Computed values

compound	theory	cohesive energy by diffusion Monte Carlo [eV per atom]
MgSiO3 ilmenite	diffusion Monte Carlo on cohesion (with LDA's fixed nodes)	5.939